Simulation summary

Task: estimate the HSE06 on r2SCAN geometries result for a Zn atom (bonded to 5 O; 3.93 Å from the defect) at interstitial H (charge -1; as a hydroxyl; nearest metals Zn at 2.6 Å, In at 2.7 Å, Ga at 2.8 Å, Zn at 2.8 Å and In at 2.8 Å) in non-crystalline In–Ga–Zn oxide with [In]:[Ga]:[Zn] = 5:1:6 (remark: such values missed their lab check; a learned potential made the glass; it may ionize in a larger cell; metals trap two of the electrons, and in HSE06 such forms are almost never as stable as charge +1).
Answer: quadrupole coupling C_Q of ⁶⁷Zn -11.1 MHz